DFT results

[HSE12s] SiSeS (space group No. 10) (remark: doubtful: it includes the strain energy of another functional's geometry): SiS2–SiSe2 mixing energy (P-3m1 endmembers as reference) = 15.83 meV per atom